Relaxed structures from a DFT study of the etch step (*Ge)2(*GeI)GeI + H2O(g) → (*Ge)2GeI(OH) + *GeHI (H2O breaking the Ge-Ge dimer bond) on Ge(100)-(2×1), with one I on each dimer atom

They can include metastable forms and reference structures, such as a clean host or a free molecule. Learned potentials proposed many of the starting structures, and made any amorphous part.

A slab (Ge56H18I8O), relaxed in r2SCAN+rVV10 with the first 32 atoms held:
83
Lattice="11.3135 0 0 0 11.3135 0 0 0 27.5" pbc="T T F"
H 3.677 0.849 6.007
H 9.331 0.846 6
H 4.808 1.98 6.007
H 10.467 1.982 6
H 0.846 3.674 6
H 6.505 3.677 6.007
H 1.982 4.811 6
H 7.637 4.808 6.007
H 3.674 6.503 6
H 9.334 6.505 6.007
H 4.811 7.639 6
H 10.465 7.637 6.007
H 0.849 9.334 6.007
H 6.503 9.331 6
H 1.98 10.465 6.007
H 7.639 10.467 6
Ge 2.828 0 6.937
Ge 8.485 0 6.937
Ge 0 2.828 6.937
Ge 5.657 2.828 6.937
Ge 2.828 5.657 6.937
Ge 8.485 5.657 6.937
Ge 0 8.485 6.937
Ge 5.657 8.485 6.937
Ge 1.414 1.414 8.352
Ge 7.071 1.414 8.352
Ge 4.243 4.243 8.352
Ge 9.899 4.243 8.352
Ge 1.414 7.071 8.352
Ge 7.071 7.071 8.352
Ge 4.243 9.899 8.352
Ge 9.899 9.899 8.352
Ge 2.809 2.848 9.75
Ge 8.505 2.809 9.75
Ge 2.847 8.466 9.749
Ge 11.292 0.022 9.765
Ge 0.02 5.636 9.765
Ge 5.637 5.678 9.765
Ge 8.466 8.505 9.75
Ge 5.678 11.292 9.765
Ge 4.236 1.421 11.089
Ge 7.079 4.236 11.091
Ge 9.891 7.078 11.09
Ge 1.42 9.893 11.089
Ge 9.888 1.425 11.246
Ge 1.423 4.232 11.244
Ge 4.234 7.083 11.244
Ge 7.082 9.889 11.247
Ge 2.829 0 12.458
Ge 5.66 2.826 12.46
Ge 8.486 5.657 12.464
Ge 11.312 8.487 12.46
Ge 8.486 0 12.705
Ge -0.001 2.827 12.702
Ge 2.829 5.657 12.696
Ge 5.658 8.486 12.702
Ge 1.458 1.323 14.003
Ge 6.984 1.459 14.011
Ge 4.327 4.195 13.998
Ge 9.857 4.331 14.008
Ge 7.114 6.982 14.008
Ge 1.33 7.118 13.998
Ge 9.989 9.854 14.011
Ge 4.2 9.991 14.003
Ge 3.301 2.352 15.201
Ge 8.005 3.313 15.207
Ge 8.966 8.001 15.207
Ge 2.357 8.961 15.201
Ge 5.084 0.574 15.319
Ge 6.216 5.085 15.313
Ge 10.755 6.228 15.312
Ge 0.576 10.739 15.319
I 8.865 2.487 17.43
I 2.435 3.201 17.402
I 3.23 8.113 17.4
I 8.109 8.829 17.431
I 5.371 0.306 17.809
I 5.923 5.345 17.802
I 11.056 5.971 17.802
I 0.289 11.008 17.809
H 8.517 6.432 19.635
H 8.458 4.926 19.687
O 8.474 5.701 20.26

A slab (Ge56H18I8O), relaxed in r2SCAN+rVV10 with the first 32 atoms held:
83
Lattice="11.3135 0 0 0 11.3135 0 0 0 27.5" pbc="T T F"
H 3.677 0.849 6.007
H 9.331 0.846 6
H 4.808 1.98 6.007
H 10.467 1.982 6
H 0.846 3.674 6
H 6.505 3.677 6.007
H 1.982 4.811 6
H 7.637 4.808 6.007
H 3.674 6.503 6
H 9.334 6.505 6.007
H 4.811 7.639 6
H 10.465 7.637 6.007
H 0.849 9.334 6.007
H 6.503 9.331 6
H 1.98 10.465 6.007
H 7.639 10.467 6
Ge 2.828 0 6.937
Ge 8.485 0 6.937
Ge 0 2.828 6.937
Ge 5.657 2.828 6.937
Ge 2.828 5.657 6.937
Ge 8.485 5.657 6.937
Ge 0 8.485 6.937
Ge 5.657 8.485 6.937
Ge 1.414 1.414 8.352
Ge 7.071 1.414 8.352
Ge 4.243 4.243 8.352
Ge 9.899 4.243 8.352
Ge 1.414 7.071 8.352
Ge 7.071 7.071 8.352
Ge 4.243 9.899 8.352
Ge 9.899 9.899 8.352
Ge 11.288 0.027 9.745
Ge 5.682 11.288 9.746
Ge 8.504 2.816 9.771
Ge 2.801 2.853 9.765
Ge 0.013 5.643 9.753
Ge 5.644 5.671 9.752
Ge 2.856 8.461 9.765
Ge 8.466 8.498 9.77
Ge 4.255 1.409 11.071
Ge 7.068 4.256 11.113
Ge 9.9 7.057 11.113
Ge 1.402 9.907 11.069
Ge 9.909 1.414 11.247
Ge 1.393 4.258 11.247
Ge 4.265 7.055 11.246
Ge 7.062 9.899 11.247
Ge 2.828 0.002 12.424
Ge 5.653 2.816 12.46
Ge 8.484 5.657 12.517
Ge 0.004 8.499 12.455
Ge 8.486 -0.001 12.687
Ge 11.302 2.845 12.717
Ge 2.83 5.655 12.694
Ge 5.671 8.467 12.716
Ge 1.515 1.373 13.97
Ge 7.034 1.493 13.997
Ge 4.274 4.139 14
Ge 1.385 7.176 13.991
Ge 9.938 9.817 13.996
Ge 4.143 9.941 13.966
Ge 9.803 4.282 14.078
Ge 7.166 7.03 14.082
Ge 5.176 0.448 15.165
Ge 6.11 5.151 15.222
Ge 10.866 6.16 15.209
Ge 0.484 10.862 15.164
Ge 3.414 2.235 15.311
Ge 2.246 9.076 15.305
Ge 7.877 3.355 15.372
Ge 9.098 7.953 15.372
O 8.488 5.661 17.042
I 11.177 0.672 17.331
I 5.791 10.642 17.335
I 0.513 5.174 17.353
I 5.155 6.123 17.374
H 9.219 5.397 17.619
H 7.774 5.929 17.638
I 3.318 2.564 17.82
I 7.897 2.581 17.792
I 2.343 8.739 17.813
I 9.081 8.738 17.788

A slab (Ge56H18I8O), relaxed in r2SCAN+rVV10 with the first 32 atoms held:
83
Lattice="11.3135 0 0 0 11.3135 0 0 0 27.5" pbc="T T F"
H 3.677 0.849 6.007
H 9.331 0.846 6
H 4.808 1.98 6.007
H 10.467 1.982 6
H 0.846 3.674 6
H 6.505 3.677 6.007
H 1.982 4.811 6
H 7.637 4.808 6.007
H 3.674 6.503 6
H 9.334 6.505 6.007
H 4.811 7.639 6
H 10.465 7.637 6.007
H 0.849 9.334 6.007
H 6.503 9.331 6
H 1.98 10.465 6.007
H 7.639 10.467 6
Ge 2.828 0 6.937
Ge 8.485 0 6.937
Ge 0 2.828 6.937
Ge 5.657 2.828 6.937
Ge 2.828 5.657 6.937
Ge 8.485 5.657 6.937
Ge 0 8.485 6.937
Ge 5.657 8.485 6.937
Ge 1.414 1.414 8.352
Ge 7.071 1.414 8.352
Ge 4.243 4.243 8.352
Ge 9.899 4.243 8.352
Ge 1.414 7.071 8.352
Ge 7.071 7.071 8.352
Ge 4.243 9.899 8.352
Ge 9.899 9.899 8.352
Ge 11.287 0.026 9.745
Ge 0.026 5.631 9.745
Ge 2.815 2.847 9.771
Ge 8.498 2.81 9.771
Ge 5.643 5.669 9.752
Ge 2.853 8.458 9.765
Ge 8.46 8.513 9.765
Ge 5.671 11.301 9.753
Ge 4.256 1.413 11.114
Ge 7.056 4.244 11.114
Ge 9.905 7.059 11.069
Ge 1.406 9.912 11.069
Ge 9.9 1.404 11.248
Ge 1.414 4.252 11.247
Ge 4.259 7.048 11.247
Ge 7.055 9.921 11.247
Ge 11.311 8.486 12.422
Ge 5.656 2.829 12.52
Ge 8.498 5.661 12.458
Ge 2.813 11.31 12.456
Ge 8.468 0.013 12.718
Ge 0.001 2.827 12.687
Ge 2.846 5.643 12.717
Ge 5.657 8.484 12.694
Ge 1.497 1.377 13.998
Ge 9.819 4.279 13.995
Ge 7.176 7.042 13.997
Ge 1.371 7.172 13.964
Ge 9.94 9.798 13.969
Ge 4.135 9.926 13.991
Ge 7.031 1.509 14.081
Ge 4.282 4.148 14.083
Ge 5.153 0.444 15.21
Ge 6.162 5.207 15.217
Ge 10.866 6.135 15.162
Ge 0.449 10.832 15.164
Ge 9.081 7.899 15.311
Ge 2.234 9.068 15.306
Ge 3.363 2.214 15.377
Ge 7.956 3.439 15.372
O 5.657 2.823 17.033
I 10.63 0.151 17.323
I 0.69 5.496 17.317
I 5.197 6.156 17.377
I 6.135 10.8 17.358
H 5.916 2.099 17.622
H 5.39 3.546 17.618
I 2.582 2.218 17.796
I 8.733 3.428 17.791
I 8.762 7.998 17.821
I 2.562 8.962 17.814

A slab (Ge56H18I8O), relaxed in r2SCAN+rVV10 with the first 32 atoms held:
83
Lattice="11.3135 0 0 0 11.3135 0 0 0 27.5" pbc="T T F"
H 3.677 0.849 6.007
H 9.331 0.846 6
H 4.808 1.98 6.007
H 10.467 1.982 6
H 0.846 3.674 6
H 6.505 3.677 6.007
H 1.982 4.811 6
H 7.637 4.808 6.007
H 3.674 6.503 6
H 9.334 6.505 6.007
H 4.811 7.639 6
H 10.465 7.637 6.007
H 0.849 9.334 6.007
H 6.503 9.331 6
H 1.98 10.465 6.007
H 7.639 10.467 6
Ge 2.828 0 6.937
Ge 8.485 0 6.937
Ge 0 2.828 6.937
Ge 5.657 2.828 6.937
Ge 2.828 5.657 6.937
Ge 8.485 5.657 6.937
Ge 0 8.485 6.937
Ge 5.657 8.485 6.937
Ge 1.414 1.414 8.352
Ge 7.071 1.414 8.352
Ge 4.243 4.243 8.352
Ge 9.899 4.243 8.352
Ge 1.414 7.071 8.352
Ge 7.071 7.071 8.352
Ge 4.243 9.899 8.352
Ge 9.899 9.899 8.352
Ge 11.294 0.019 9.748
Ge 0.019 5.637 9.75
Ge 5.637 5.676 9.748
Ge 5.676 11.294 9.75
Ge 2.807 2.85 9.767
Ge 8.507 2.807 9.767
Ge 2.85 8.464 9.767
Ge 8.464 8.506 9.767
Ge 4.249 1.406 11.091
Ge 7.062 4.25 11.09
Ge 9.906 7.063 11.091
Ge 1.406 9.907 11.09
Ge 9.912 1.403 11.247
Ge 1.403 4.254 11.247
Ge 4.255 7.059 11.247
Ge 7.06 9.91 11.247
Ge 2.827 0 12.462
Ge 5.656 2.83 12.462
Ge 8.483 5.656 12.462
Ge 0 8.486 12.461
Ge 8.487 -0.001 12.702
Ge 0.001 2.827 12.704
Ge 2.829 5.657 12.704
Ge 5.657 8.484 12.704
Ge 1.506 1.371 14.011
Ge 7.027 1.503 14.004
Ge 4.285 4.151 14.01
Ge 9.812 4.288 14.006
Ge 7.166 7.032 14.011
Ge 1.371 7.162 14.006
Ge 9.944 9.809 14.007
Ge 4.151 9.942 14.005
Ge 5.186 0.47 15.201
Ge 6.136 5.181 15.199
Ge 10.841 6.132 15.201
Ge 0.474 10.839 15.204
Ge 3.407 2.25 15.327
Ge 7.913 3.4 15.32
Ge 9.064 7.914 15.328
Ge 2.254 9.06 15.323
I 10.905 0.382 17.398
I 0.403 5.245 17.387
I 5.242 6.05 17.393
I 6.081 10.891 17.377
I 3.143 2.495 17.825
I 8.173 3.133 17.821
I 8.793 8.129 17.826
I 2.515 8.802 17.82
H 7.79 5.637 19.431
O 7.852 5.864 20.366
H 6.94 5.856 20.667

A slab (Ge56H18I8O), relaxed in r2SCAN+rVV10 with the first 32 atoms held:
83
Lattice="11.3135 0 0 0 11.3135 0 0 0 27.5" pbc="T T F"
H 3.677 0.849 6.007
H 9.331 0.846 6
H 4.808 1.98 6.007
H 10.467 1.982 6
H 0.846 3.674 6
H 6.505 3.677 6.007
H 1.982 4.811 6
H 7.637 4.808 6.007
H 3.674 6.503 6
H 9.334 6.505 6.007
H 4.811 7.639 6
H 10.465 7.637 6.007
H 0.849 9.334 6.007
H 6.503 9.331 6
H 1.98 10.465 6.007
H 7.639 10.467 6
Ge 2.828 0 6.937
Ge 8.485 0 6.937
Ge 0 2.828 6.937
Ge 5.657 2.828 6.937
Ge 2.828 5.657 6.937
Ge 8.485 5.657 6.937
Ge 0 8.485 6.937
Ge 5.657 8.485 6.937
Ge 1.414 1.414 8.352
Ge 7.071 1.414 8.352
Ge 4.243 4.243 8.352
Ge 9.899 4.243 8.352
Ge 1.414 7.071 8.352
Ge 7.071 7.071 8.352
Ge 4.243 9.899 8.352
Ge 9.899 9.899 8.352
Ge 11.307 5.651 9.729
Ge 11.295 0.021 9.754
Ge 2.832 2.845 9.761
Ge 8.501 2.809 9.763
Ge 5.641 5.68 9.771
Ge 2.853 8.466 9.759
Ge 8.458 8.499 9.775
Ge 5.669 11.296 9.753
Ge 4.283 1.426 11.123
Ge 7.083 4.251 11.117
Ge 9.885 7.044 11.112
Ge 1.424 9.91 11.086
Ge 9.894 1.406 11.24
Ge 1.411 4.282 11.165
Ge 7.017 9.877 11.247
Ge 4.251 7.084 11.259
Ge 0.006 8.478 12.434
Ge 5.685 2.861 12.53
Ge 8.511 5.609 12.536
Ge 2.878 11.288 12.464
Ge 0.076 2.833 12.6
Ge 2.761 5.703 12.653
Ge 8.433 11.294 12.66
Ge 5.649 8.457 12.786
Ge 1.506 1.366 13.913
Ge 4.158 4.181 13.945
Ge 9.88 9.773 13.908
Ge 7.025 1.442 14.049
Ge 10.01 4.269 13.982
Ge 1.366 7.224 14.045
Ge 7.128 6.922 14.102
Ge 4.149 9.963 14.112
H 7.304 4.352 14.915
Ge 0.348 10.902 15.057
Ge 10.86 6.183 15.249
Ge 5.132 0.552 15.299
Ge 3.309 2.298 15.296
Ge 8.268 3.18 15.258
Ge 9.024 7.911 15.306
Ge 5.567 5.465 15.421
Ge 2.145 9.203 15.373
O 5.609 4.1 16.587
I 4.58 7.231 16.931
I 10.486 0.6 17.049
H 6.018 4.3 17.439
I 0.474 5.746 17.541
I 5.931 0.046 17.63
I 2.72 2.586 17.722
I 8.523 3.527 17.78
I 8.603 8.295 17.761
I 2.138 9.465 17.929

A slab (Ge56H18I8O), relaxed in r2SCAN+rVV10 with the first 32 atoms held:
83
Lattice="11.3135 0 0 0 11.3135 0 0 0 27.5" pbc="T T F"
H 3.677 0.848 6.007
H 9.331 0.846 6
H 4.808 1.98 6.007
H 10.467 1.982 6
H 0.846 3.674 6
H 6.505 3.677 6.007
H 1.982 4.811 6
H 7.637 4.808 6.007
H 3.674 6.503 6
H 9.334 6.505 6.007
H 4.811 7.639 6
H 10.465 7.637 6.007
H 0.848 9.334 6.007
H 6.503 9.331 6
H 1.98 10.465 6.007
H 7.639 10.467 6
Ge 2.828 0 6.937
Ge 8.485 0 6.937
Ge 0 2.828 6.937
Ge 5.657 2.828 6.937
Ge 2.828 5.657 6.937
Ge 8.485 5.657 6.937
Ge 0 8.485 6.937
Ge 5.657 8.485 6.937
Ge 1.414 1.414 8.352
Ge 7.071 1.414 8.352
Ge 4.243 4.243 8.352
Ge 9.899 4.243 8.352
Ge 1.414 7.071 8.352
Ge 7.071 7.071 8.352
Ge 4.243 9.899 8.352
Ge 9.899 9.899 8.352
Ge 5.663 0.006 9.729
Ge 11.292 0.019 9.754
Ge 8.504 2.813 9.764
Ge 2.814 2.856 9.775
Ge 0.017 5.644 9.754
Ge 5.635 5.673 9.771
Ge 2.848 8.46 9.759
Ge 8.469 8.481 9.761
Ge 4.27 1.429 11.112
Ge 7.063 4.231 11.119
Ge 9.887 7.031 11.125
Ge 1.404 9.889 11.085
Ge 9.908 1.42 11.24
Ge 1.436 4.296 11.248
Ge 7.032 9.903 11.165
Ge 4.23 7.062 11.26
Ge 2.836 11.308 12.432
Ge 5.706 2.802 12.537
Ge 8.453 5.628 12.533
Ge 0.027 8.435 12.464
Ge 8.481 11.237 12.601
Ge 0.019 2.88 12.662
Ge 5.611 8.553 12.653
Ge 2.857 5.664 12.786
Ge 1.542 1.434 13.908
Ge 7.134 7.158 13.947
Ge 9.951 9.808 13.912
Ge 7.047 1.304 13.984
Ge 4.089 9.949 14.043
Ge 4.393 4.187 14.102
Ge 9.87 4.287 14.053
Ge 1.352 7.164 14.112
H 6.956 4.007 14.92
Ge 0.414 10.965 15.057
Ge 5.131 0.454 15.248
Ge 3.404 2.291 15.306
Ge 8.13 3.046 15.265
Ge 10.764 6.179 15.3
Ge 9.021 8.006 15.295
Ge 5.849 5.748 15.422
Ge 2.113 9.168 15.372
O 7.219 5.7 16.585
I 4.087 6.732 16.936
I 10.717 0.828 17.049
H 7.004 5.337 17.454
I 5.567 10.836 17.54
I 11.27 5.384 17.632
I 8.732 8.598 17.723
I 3.018 2.709 17.762
I 7.788 2.788 17.786
I 1.851 9.174 17.928
